DFT results

| Crystal | Space group | Theory | Result |
|---|---|---|---|
| PaFe₂B₆ | Immm, #71 | r2SCAN meta-GGA | B 2p orbital occupancy per atom 2.5; occupied B 2p band centre relative to E_F -5.52 eV |
| Ca2Ru2Ga | Immm | r2SCAN meta-GGA | Ru 4d orbital occupancy per atom 7.6; occupied Ru 4d band centre relative to E_F -2.15 eV; Ga 4s orbital occupancy per atom 1.4; occupied Ga 4s band centre relative to E_F -6.80 eV; Ga 4p orbital occupancy per atom 2.5; occupied Ga 4p band centre relative to E_F -2.57 eV |
| Ba₂Pd₄GaSb₃ | P4̄m2, #115 | r2SCAN meta-GGA | Ga 4p orbital occupancy per atom 2.1; Sb 5s orbital occupancy per atom 1.6; occupied Sb 5s band centre relative to E_F -9.61 eV; Sb 5p orbital occupancy per atom 3.7; occupied Sb 5p band centre relative to E_F -3.02 eV |
| La₂Ni₄IrSn₃ | P4̄m2, #115 | r2SCAN meta-GGA | La 5d orbital occupancy per atom 2.2; occupied La 5d band centre relative to E_F -2.51 eV; La 4f orbital occupancy per atom 0.2; occupied La 4f band centre relative to E_F -1.76 eV; Ni 3d orbital occupancy per atom 8.9; occupied Ni 3d band centre relative to E_F -1.84 eV |